Calculations on CdPbSTe in R3m, no. 160 with HSE06 yield a calculated band gap E_g of 0.80 eV.
With r²SCAN+SOC, we obtain for Sb (antimony) in R-3m, no. 166 (starting from the P21/m structure) a calculated band gap E_g of 0.00 eV. Measurements on Sb (amorphous) find a band gap of 0.1 eV.
Calculations on NbMoO5 in Amm2, no. 38 (P = 8 GPa) with rev-vdW-DF2 yield a calculated band gap E_g of 0.00 eV.
With HSE06@PBE, we obtain for WS2 (tungsten disulfide) in P6_3/mmc, no. 194 (under biaxial strain of +1.5% in the (0001) plane) a calculated band gap E_g of 1.32 eV. Experimentally, unstrained WS2 (2H, P63/mmc) has a band gap of 1.3 eV (indirect).
With B3LYP, we obtain for CuFeC2O6 in R-3, no. 148 a calculated band gap E_g of 0.89 eV.
Calculations on Li2VSe2 in Fmm2, no. 42 with PBE yield a calculated band gap E_g of 0.00 eV.
Calculations on low quartz (silica) (under uniaxial strain of -1.2% in the [0001] direction) with PBEsol yield a calculated band gap E_g of 5.71 eV. Experiment gives unstrained SiO2 (quartz, P3121) a band gap of 9.0 eV (approximate).
Calculations on Hf2MoN3 in P-3m1, no. 164 with LAK yield a calculated band gap E_g of 0.00 eV.
Calculations on Cs2Ge2Cl3I3 in P-4m2, no. 115 (keeping the Cs2Sn2Cl3I3 lattice) with HSE06@PBE yield a calculated band gap E_g of 1.51 eV.
Calculations on Cd2SbBr in P3m1, no. 156 (P = 4 GPa) with PBE+D3(BJ) yield a calculated band gap E_g of 0.00 eV.
Calculations on brookite TiO2 in Pbca (+2.4% biaxial strain in the (001) plane, other dimensions held) with HSE06 yield a calculated band gap E_g of 3.75 eV. Experimentally, unstrained TiO2 (brookite, Pbca) has a band gap of 3.2 eV (direct).
With HSE03, we obtain for CdCoF4 in Cmmm, no. 65 (AFM stacking of FM (010) layers) a calculated band gap E_g of 3.34 eV.
With MS2, we obtain for AlNbO4 (aluminum niobate) in P-4m2, no. 115 (P = 10 GPa) a calculated band gap E_g of 2.52 eV.
With GW (G0W0@PBEsol), we obtain for Zn2SSe in P-4m2, no. 115 (biaxially strained by +2.4% in the (110) plane, cell otherwise fixed) a calculated band gap E_g of 2.10 eV.
Calculations on Ta2NbW2C5 in R-3m (at 10 GPa) with PBE+rVV10L yield a calculated band gap E_g of 0.00 eV.
Calculations on half-Heusler LiInGe with LDA yield a calculated band gap E_g of 0.00 eV.
With PBE0+D3(BJ)-ATM, we obtain for 4H-SiC in P63mc (started as P63mc) a calculated band gap E_g of 3.90 eV. In the lab, SiC (P63mc) shows a band gap of 3.26 eV (4H, 300 K).
With AM05, we obtain for Ti2RuCu in P4mm, no. 99 a calculated band gap E_g of 0.00 eV.
Calculations on Bi5Sb3Se12 in Pm, no. 6 (+1.8% shear, axes [100] and [010]) with HSE06@PBE yield a calculated band gap E_g of 1.39 eV.
Calculations on BaSrHf2O6 in Amm2, no. 38 with r2SCAN (remark: doubtful) yield a calculated band gap E_g of 4.25 eV.
With PBEsol, we obtain for Sc2MgO4 in R3m, no. 160 a calculated band gap E_g of 2.87 eV.
With LDA, we obtain for orthorhombic cesium lead bromide in Pnma, no. 62 a calculated band gap E_g of 2.64 eV.
Calculations on zinc aluminate spinel in Fd-3m, no. 227 with PBE yield a calculated band gap E_g of 4.08 eV.
Calculations on Sn2SeTe in R-3m, no. 166 with mBJ (remark: doubtful: so small a gap may close between the k-points) yield a calculated band gap E_g of 0.09 eV.